First-principles data

We ran PET-OMAD-S+D3(BJ) (machine-learned potential) on arsenic-site tellurium (Te_As) (site 2 of 4) in In6NPAs4 (Pm) (site fraction 1/8) and found that its substitutional energy is -0.1 eV.
We ran WC on Hf4NiPtSi6 (Fmm2) and found that its mean density of states in a window of roughly ±0.4 eV centred on E_F is 0.297 states/eV per atom.
When NbAuAl (P63/mmc) is calculated with MACE-MPA-0 (machine-learned potential), the cell volume per atom is 17 Å3/atom.
We ran sX-LDA on the (11-20) surface of In2Al3P4Sb (R3m) (6.1 Å film) (remark: doubtful: it includes the strain energy of another functional's geometry) and found that its surface energy per unit area is 0.9 J/m^2.
When a neutral magnesium-site vacancy (V_Mg) (6-fold site) in Mg3Ni4P4 (C2/m) (cell size N_atoms = 33) is calculated with r²SCAN, the mean density of states in a window of roughly ±0.4 eV centred on E_F is 0.407 states/eV per atom.
When a (0 1 0)-oriented surface of RbSr2TaO5 (Immm) (12.5 Å thick film) is calculated with MS-PBEl (remark: doubtful: it includes the strain energy of another functional's geometry), the surface energy per unit area is 0.9 J/m^2.
When a (1 0 0)-oriented surface of Ag2In2Sn (P4/mbm) (16.4 Å thick film) is calculated with optB86b-vdW (remark: doubtful: it includes the strain energy of another functional's geometry), the surface energy per unit area is 0.7 J/m^2.
When sulfur-site bromine (Br_S) (site 1 of 8) in HfZr2SnS8 (P3m1) (site fraction 1/24) is calculated with HSE06+D3(BJ) (remark: doubtful), the calculated largest E_g near the Fermi energy is 1.335 eV, the total spin moment m_s of the cell is 0.500 μ_B and the largest atomic spin magnetic moment is 0.056 μ_B.
We ran r²SCAN on copper-site zinc (Zn_Cu) (site 1 of 3) in Sc2Cu4Ga3Al (P-4m2) (site fraction 1/16) and found that its substitutional energy is -0.1 eV.
We ran r2SCAN+SOC on a (1 1 0)-oriented surface of Zr2AuB2 (Cmmm) (12.2 Å thick film) and found that its mean density of states in a window of roughly ±0.2 eV centred on E_F is 0.428 states/eV per atom.
When Cu2ZnGeTe4 (I-42m) is calculated with HSE06 (remark: doubtful), the calculated largest E_g near the Fermi energy is 0.404 eV.
We ran PBEsol on murdochite-type Mg6MnO8 and found that its shear modulus (VRH average) is 106.1 GPa, its aggregate Young's modulus Y (VRH) is 255.7 GPa, its elastic tensor component C11 is 268.9 GPa and its elastic tensor component C12 is 82.58 GPa.
We ran HISS on TiV3N (P4/mmm) and found that its calculated band gap is 0.0 eV.
We ran PBEsol on a (1 0 0)-oriented surface of LaPdMnGe2 (I-4m2) (6.4 Å thick film) and found that its net magnetization is 0.7 μB per atom.
When a sheet of Mo5Se8Te2 (Cm) (2 layers) is calculated with r2SCAN+D3(BJ), the cleavage energy is 0.4 J/m^2.
We ran MACE-MPA-0 (machine-learned potential) on MgPrPtIn3 (Pmma) and found that its Debye temperature Θ_D from the average sound velocity is 215.3 K.
We ran PBEsol on LaTiSb2 (P4/nmm) and found that its cell volume per atom is 26 Å3/atom.
When silicon-site gallium (Ga_Si) in Cu2SiSe3 (Cmc2_1) (site fraction 1/6) is calculated with BEEF-vdW (remark: doubtful: it includes the strain energy of another functional's geometry), the substitutional energy is -0.6 eV.
When Ba2PdPH (P2_1/m) is calculated with N12-SX, the calculated direct band gap is 1.186 eV.
We ran HSE06 on copper-site palladium (Pd_Cu) in MgTiCu4In2 (P4/mmm) (site fraction 1/16) and found that its mean density of states in a window of roughly ±0.4 eV centred on E_F is 0.278 states/eV per atom.
When Y6SbTe3S2 (C2/m) is calculated with PBEsol, the heat of formation is -1.6 eV atom⁻¹.
When antimony-site bismuth (Bi_Sb) in MgPd2Sb (Fm-3m) (site fraction 1/8) is calculated with r²SCAN, the cell parameter a is 6.510 Å, the average of the 8 shortest interatomic distances from the doping site is 2.930 Å and the change in average atomic volume is 0.991 %.
When a 2D form of PtSn2Nb2S10 (Cm) (2-layer slab) is calculated with rVV10 (remark: doubtful), the ionization potential (IP) is 6.2 eV.
When a (1 1 0)-oriented surface of Sc3Te4 (C2/m) (3.9 Å thick film) is calculated with SOGGA (remark: doubtful: it includes the strain energy of another functional's geometry), the surface energy per unit area is 0.6 J/m^2.
When a neutral nickel-site vacancy (V_Ni) in Fe5Co2Ni (Pm) (32-atom simulation cell, with respect to the elemental phases) is calculated with HSE06 (remark: doubtful: it includes the strain energy of another functional's geometry), the formation energy E_f is 1.8 eV.
When RuAl5 (I4/mcm) is calculated with MS-B86bl, the mean density of states in a window of roughly ±0.4 eV centred on E_F is 0.450 states/eV per atom.
We ran HSE06 on a (11-20)-oriented surface of Sc4InGaN2 (P-6m2) (8.0 Å thick film) (remark: doubtful: it includes the strain energy of another functional's geometry) and found that its surface energy per unit area is 1.5 J/m^2.
When a (11-20)-oriented surface of HgAlSCl (P3m1) (3.6 Å thick film) is calculated with r2SCAN+D3(BJ)-ATM, the conduction band minimum below the vacuum level is 2.6 eV.
We ran r²SCAN on La substituting for Sr (12-fold site) in Ba11Sr3 (C2/m) (1 in 6) and found that its substitutional energy is 0.6 eV.
When a neutral indium-site vacancy (V_In) (next to 12 Sr) in Sr7In3O2 (P2/m) (24-atom simulation cell, with respect to the elemental phases) is calculated with PBEsol, the formation energy E_f is 2.4 eV.
We ran HSE06 on a (0 1 0)-oriented surface of barium magnesium fluoride (BaMgF4) (Cmc2_1) (21.9 Å thick film) and found that its conduction band minimum below the vacuum level is 0.8 eV.
We ran HSE06 on a neutral hafnium-site vacancy (V_Hf) (site 2 of 2) in a sheet of Hf3TiSe8 (36-atom simulation cell, with respect to the elemental phases) (remark: doubtful: it includes the strain energy of another functional's geometry) and found that its formation energy E_f is 9.0 eV.